Simulation summary

amorphous In-Ga-Zn oxide (In:Ga:Zn = 1:3:6), O atom (neighbours Ga at 1.79 Å (which has 4 O), Zn at 1.96 Å (3 O), In at 2.14 Å (5 O); 2.43 Å from the defect) at interstitial H (charge -1; as H on metal; nearest metals Zn at 1.7 Å, In at 1.8 Å, In at 2.7 Å, Zn at 3.3 Å and In at 3.4 Å); LAK on r2SCAN geometries (remark: such values missed their lab check; a learned potential made the glass; usually not the lowest form at this charge); nuclear quadrupole coupling constant C_Q of ¹⁷O 4.80 MHz; η (EFG) 0.64
low-density amorphous InGaZnO4 (5.53 g/cm³), O atom (bonded to 2 In, 1 Ga and 1 Zn at 1.81 to 2.37 Å), defect-free, quenched sample 8; r2SCAN with semicore states (remark: such values missed their lab check; a learned potential made the glass); nuclear quadrupole coupling constant C_Q of ¹⁷O 2.64 MHz
amorphous 2:1:3 indium-gallium-zinc oxide, O atom (bonded to 2 In and 1 Ga; 3.93 Å from the defect) at interstitial H (charge -1; as a hydroxyl; nearest metals In at 2.5 Å, Zn at 2.7 Å, In at 2.8 Å, In at 2.8 Å and In at 3.1 Å); HSE06 on r2SCAN geometries (remark: such values missed their lab check; a learned potential made the glass; it may ionize in a larger cell; metals trap two of the electrons, and in HSE06 such forms are almost never as stable as charge +1; includes a lasting rearrangement of the glass); nuclear quadrupole coupling constant C_Q of ¹⁷O 5.72 MHz
amorphous 1:1:4 indium-gallium-zinc oxide, O atom (bonded to 1 In and 3 Zn; 2.78 Å from the defect) at an O vacancy holding two H (charge 0; as two H on metals; the missing O was bonded to 4 Zn; nearest metals Zn at 1.9 Å, Zn at 2.0 Å, Zn at 2.1 Å, Zn at 2.1 Å and Zn at 3.7 Å); HSE06 on r2SCAN geometries (remark: such values missed their lab check; a learned potential made the glass; includes a lasting rearrangement of the glass); nuclear quadrupole coupling constant C_Q of ¹⁷O -2.63 MHz